crystal & system & method & remark & result \\
\hline
amorphous Si3N4 with 4.3 NH2 and 4.3 NH per nm² & band of the Si-N stretch of NH2 bonded to Si (mixed with the motion of the slab's own bonds; wag of NH2 bonded to Si; 6 modes per cell), 1.2 nm² cell & PBEsol & not checked against measurements; one small patch, and a learned potential made the glass & infrared intensity I⊥ (per cell, field perpendicular to the surface plane) 110 km/mol \\
additional Sr atom in carbon-doped oxide (SiCOH) with one methyl per Si atom & q = +1, EF = Eg/2 above the VBM, average of the lowest-energy sites of all cells & DD-PBE0 on r2SCAN geometries & not checked against measurements; the glass is a bond-switching model & insertion energy relative to an isolated Sr atom -1.79 eV \\
La impurity replacing Hf at the 180° DW on (010) in the polar o-phase (Pca2_1) of Hf0.5Zr0.5O2 & Pbca-like wall with tetragonal mode reversed and polar layers in registry, layered cation order along c, q = -1, defect at (0, 0, 0) in the nonpolar parent cell, one defect per 53 Å² of wall & LDA on r2SCAN+rVV10 geometries & not checked against measurements; uncorrected for its images' field, which can attract the wall & domain-wall binding energy of the defect (positive = bound) 0.067 eV; abs(ΔE) between the two domains 0.001 eV \\
4H-SiC & N_C–P_C, 4H polytype, charge +1, spin 1/2, on the hexagonal site of C and the hexagonal site of C, about C1 symmetry, nucleus: C with 4 Si at 1.87 to 1.89 Å, 3.26 Å from the atom with the most spin & HSE06 & sensitive to the k-mesh; rough, as it's sensitive to the k-mesh & smallest-magnitude principal component of the carbon-13 HFC tensor 22.4 MHz; middle principal component of the carbon-13 HFC tensor (ordered by magnitude) 22.9 MHz; principal ¹³C hyperfine coupling constant of largest magnitude 27.8 MHz; core-polarization contribution to the ¹³C isotropic hyperfine coupling constant -0.54 MHz \\
gaseous VS2 & name: vanadium disulfide & CCSD(T)//ωB97X-D3(BJ) & not checked against measurements; spin-contaminated & vertical IP 8.89 eV; vertical EA 2.17 eV; EA_adiab 2.44 eV \\
thermal ALD of TiSi2 on Si-terminated C54-TiSi2(111) from TiF4, then SiH4, then H2 & doses: 10 Pa for 2 s then 100 Pa for 10 s then 100 Pa for 10 s, with 5 s purges & a mean-field microkinetic model on optB88-vdW//rev-vdW-DF2 (worse than guessing on published processes) & this model missed its lab check; some by-products' volatility is assumed; saturation is unsure, as dense layers rebuild the surface; self-limited growth & net growth per cycle of silicon at a deposition temperature of 200 °C 0.82 atoms/nm²; net growth per cycle of titanium at a deposition temperature of 200 °C 0.41 atoms/nm²; net growth per cycle of silicon at a deposition temperature of 300 °C 5.5 atoms/nm²; net growth per cycle of titanium at a deposition temperature of 300 °C 2.7 atoms/nm² \\
c-Si & B_Si–In_Si, charge -1, spin 1/2, about C3v symmetry, nucleus: Si with 3 Si at 2.32 to 2.35 Å and 1 In at 2.56 Å, 4.19 Å from the atom with the most spin, mean of 3 alike & r2SCAN on HSE06 geometries & - & net unpaired spin inside the atomic Voronoi polyhedron 0.021 electrons \\
individual Si atom on the (111) surface of Ni & - & RPBE & - & distance to the closest Ni atom at the transition state for the easiest surface hop 2.18 Å; adatom height at the transition state of the easiest hop, relative to the clean surface's outermost atom 1.66 Å; net Bader charge at the saddle point of the lowest-energy hopping path 0.48 e; abs(ms) of the adatom from Hirshfeld partitioning, saddle point of the lowest-barrier hop 0.10 μ_B \\
HfO2:(Y,Ta) in the polar Pca2₁ phase, on 6.25% and 6.25% of cation sites respectively & unstressed, disorder represented by a single Hf28Y2Ta2O64 quasirandom cell & LDA & - & orientationally averaged static dielectric constant, clamped cell 21.7; static k value along the long a-axis at fixed strain 19.5; ε22(0), electronic plus ionic, at fixed strain 24.2; static dielectric constant parallel to the polarization axis c at constant strain 21.4 \\
reduced-density amorphous InGaZnO4 (ρ = 5.53 g cm⁻³) & O atom (bonded to 1 In and 2 Ga at 1.84 to 2.23 Å), quenched, defect-free, sample ID 4 & r2SCAN & such values missed their lab check; a learned potential made the glass; the sign means little, as η is near 1 & ¹⁷O quadrupolar coupling constant C_Q 5.15 MHz; asymmetry parameter η of the electric field gradient tensor 0.95 \\
interstitial O in amorphous In-Ga-Zn oxide (In:Ga:Zn = 3:2:1) & at a site where it rests at charge 0 as a peroxide ion, with O bonded to In at 2.12 Å, In at 2.18 Å, and O bonded to In at 2.19 Å, In at 2.25 Å, Fermi level at the conduction band minimum, against ½O2 & HISS & a learned potential made the glass; not checked against measurements, and a related check on crystals missed; a single hole may be bound too weakly; one site in one model; includes a lasting rearrangement of the glass & E_f (q = -1) -0.08 eV \\
clean (100) surface of tungsten & one impact of a neutral 15 eV He atom, incident along the normal, on a line that passes 0.35 Å from W 1.5 Å below the top and 1.87 Å from W 3.1 Å below the top, slab at 0 K, at the moment of the greatest force on the projectile & r2SCAN & not checked against measurements; one trajectory, not a mean & PE vs. resting slab + distant projectile 13.19 eV \\